| Crystal | Space group | System | Functional | Remark | ¹⁷O NQCC [MHz] | Local spin population from Voronoi analysis [electrons] |
|---|---|---|---|---|---|---|
| alpha-quartz SiO2 | P3221 | Ga on Si's site, charge +1, spin 1, about C1 symmetry, nucleus: O with 2 Si at 1.59 to 1.64 Å, 2.56 Å from the atom with the most spin | r2SCAN on HSE06 geometries | HSE06, which gave the structure, may spread the hole too far | -4.80 | 0.055 |
| monoclinic hafnium oxide | - | iron substitutional on hafnium (FeHf), charge +2, spin 3, about C1 symmetry, nucleus: O with 1 Fe at 2.21 Å and 2 Hf at 2.22 to 2.26 Å, 2.21 Å from the atom with the most spin | r2SCAN on HSE06 geometries | a lower, rearranged state exists | -12.3 | 0.893 |